Task: estimate the r2SCAN+rVV10 result for a (100)-oriented β-tellurium dioxide surface (terminated by half a layer of Te, with half a layer of O, half a layer of O, half a layer of O, half a layer of O, half a layer of Te and Te beneath).
Answer: surface energy 0.6 J m-2

Task: estimate the HSE06 result for the H_i–S_O pair in m-hafnium oxide (remark: S_O–H_i(+7) is lower with its parts further apart; S_O–H_i(+7) may not be converged; S_O–H_i(+5) may not be converged; a level of S_O–H_i may be missing).
Answer: E(7+/5+) - E_VBM 0.81 eV and E_CBM - E(7+/5+) 4.88 eV

Task: estimate the r2SCAN result for a (11-20)-oriented Lu3AlO6 surface [R-3, no. 148] (terminated by half a layer of O, with Lu beneath, from the bulk band edges).
Answer: E_vac − E_VBM 5.5 eV

Task: estimate the r2SCAN result for V_Ge⁰ in LaCu4GeP2 [P4/nmm, no. 129] (Ge-rich).
Answer: formation energy before geometry optimization 1.72 eV and change in net magnetic moment 0.0 μB

Q: What does r2SCAN give for a (10-1)-oriented La2ScRhO6 surface [P21/c, no. 14] (terminated by 2 O, with O beneath, from the bulk band edges)?
A: The E_vac − E_VBM is 4.5 eV.

Task: estimate the r2SCAN+rVV10 result for HgGa2Se2 [R-3m, no. 166].
Answer: shortest Ga–Ga bond length 2.42 Å, Ga–Se nearest-neighbor distance 2.45 Å and shortest Hg–Hg bond length 3.74 Å

Task: estimate the r2SCAN with HSE06 band edges result for Sb_Ga in ordered GaSb0.5P0.5 [I-42d, no. 122] (remark: further charges may be stable).
Answer: E_ZPL (electron capture, initial charge +1) 0.82 eV, reorganization energy for electron capture by the q = +1 defect 0.22 eV, ⟨ħω⟩ (e⁻ capture, initial q = +1) 27 meV, classical NMP barrier (e⁻ capture, initial charge state +1) 0.41 eV, PL peak position for radiative electron capture by the +1 charge state 0.60 eV and emission FWHM at 300 K for electron capture in charge state +1 0.26 eV

Q: What does r2SCAN give for a (100)-oriented cubic perovskite barium bismuthate surface (BaO-terminated, with BiO2 beneath)?
A: The vacuum work function is 2.4 eV.

Task: estimate the r2SCAN with HSE06 band edges result for Mg_Cu in lanthanum copper oxysulfide [P4/nmm, no. 129] (in the growth environment that most promotes this defect) (remark: further charges may be stable).
Answer: formation energy (charge +1, Fermi level at VBM) 0.49 eV and formation energy (charge -1, Fermi level at VBM) 5.50 eV

Q: What does r2SCAN give for the (001) surface of CePtAl2 [Cmcm] (ending in Al over CePt)?
A: The isotropic part of the surface stress tensor (positive for tension) is 1.4 N/m.

Task: estimate the HSE06 result for the (010) surface of Ca2ZrO4 [Pbam] (ending in O over Ca, from the bulk band edges).
Answer: E_vac − E_VBM 5.8 eV

Q: What does r2SCAN+rVV10 with HSE06 band edges give for V_Te in ordered Cd0.5Zn0.5Te [P3m1, no. 156] (growth environment in which the defect forms most readily, lattice site 1b (1/3, 2/3, 0.85)) (remark: further charges may be stable)?
A: The defect formation enthalpy with the Fermi energy at midgap is 0.95 eV.

Task: estimate the HSE06 result for V_F in Ba2CaF6 [Immm, no. 71] (Wyckoff site 4h, x = 0, y = 0.28, z = 0.5) (remark: further charges may be stable).
Answer: E(+/0) - E_VBM 7.47 eV, E_CBM - E(+/0) 1.19 eV, E(0/-) - E_VBM 8.31 eV and E_CBM - E(0/-) 0.34 eV

Q: What does DD-RSH-CAM give for Sn_i in spinel tin nitride [Fd-3m, no. 227] (remark: further charges may be stable)?
A: The E(+/0) - E_VBM is 1.66 eV and the E_CBM - E(+/0) is 0.00 eV.

Q: What does r2SCAN with HSE06 band edges give for F_O in double perovskite Ba2InSbO6?
A: The E(+/0) - E_VBM is 2.61 eV and the E_CBM - E(+/0) is 0.01 eV.

Q: What does r2SCAN+U give for the (001) surface of PbFe2(AsO4)2(OH)2 [C2/m] (ending in half a plane of PbO2 over As)?
A: The outward relaxation of surface Pb atoms relative to the slab center is -0.27 Å.